First-principles data

The (100) surface of Fe2Co3Ni2 (space group C2/m) (11.5 Å film) was studied in HSE06 (remark: doubtful: it includes the strain energy of another functional's geometry), where its surface formation energy equals 2.14 J/m2.